DFT results

r2SCAN shifted to the HSE06 gap gives Bi2MgO5 (space group P21/c) a theoretical energy difference ΔE (absorption onset minus band gap) of 0.22 eV, a photon energy at which the direct absorption coefficient reaches 10 μm⁻¹ of 2.45 eV, a direct absorption coefficient at 589 nm of 0.00 per μm and an ideal solar cell efficiency η (thickness L = 0.5 μm, direct absorption) of 14.9 %.

r2SCAN shifted to the HSE06 gap predicts that Ba2Ag2NiO2Se2 (space group I4/mmm) has a theoretical energy difference ΔE (absorption onset minus band gap) of 0.02 eV, a photon energy at which the direct absorption coefficient reaches 10 μm⁻¹ of 2.36 eV, a direct absorption coefficient at 589 nm of 2.5 per μm and an ideal solar cell efficiency η (thickness L = 0.5 μm, direct absorption) of 28.6 %.